Simulation summary

[r2SCAN+rVV10] C₁₈H₂₀O₂ (P1̄): nearest-neighbour H–O distance = 0.97 Å, nearest-neighbour C–H distance = 1.08 Å, nearest-neighbour C–O distance = 1.35 Å, shortest C–C bond length = 1.39 Å
[r²SCAN] CuRu₂Y₆ (Immm): shortest Ru–Ru bond length = 2.50 Å, nearest-neighbour Y–Ru distance = 2.70 Å, nearest-neighbour Ru–Cu distance = 2.99 Å, nearest-neighbour Y–Cu distance = 3.07 Å
[r²SCAN] NbFePt6 (P4/mmm): nearest-neighbour Nb–Pt distance = 2.77 Å, shortest Pt–Pt bond length = 2.77 Å, nearest-neighbour Fe–Pt distance = 2.78 Å
[r2SCAN+U] MnCu₂K₃Cl₉ (P3̄m1): nearest-neighbour Cu–Cl distance = 2.40 Å, nearest-neighbour Mn–Cl distance = 2.45 Å, nearest-neighbour K–Cl distance = 3.39 Å
[r²SCAN] TcV₅Si₂ (P4̄m2): shortest V–V bond length = 2.32 Å, nearest-neighbour V–Tc distance = 2.36 Å, nearest-neighbour V–Si distance = 2.60 Å
[r²SCAN] GaLiSi₂O₆ clinopyroxene (C2/c): nearest-neighbour Si–O distance = 1.60 Å, nearest-neighbour Ga–O distance = 1.90 Å, nearest-neighbour Li–O distance = 2.03 Å
[r2SCAN+U+rVV10] Tl2CrCl5 (P4/mmm): nearest-neighbour Cr–Cl distance = 2.34 Å, nearest-neighbour Tl–Cl distance = 3.38 Å
[r²SCAN] Ga₆IrSr₂ (P3̄m1): nearest-neighbour Ir–Ga distance = 2.59 Å, nearest-neighbour Sr–Ga distance = 3.16 Å